compound, symmetry, theory, theoretical density [g/cm3], avg. NN distance rNN [Å], unit-cell edge length a [Å], cell length c [Å], mean distance d_avg of the 12 nearest atoms from the Cu site [Å]
Mo-Cu-Rh compound Mo2CuRh, P4/mmm, DFT (r2SCAN), 10.59, 2.657, 3.758, 3.978, 2.710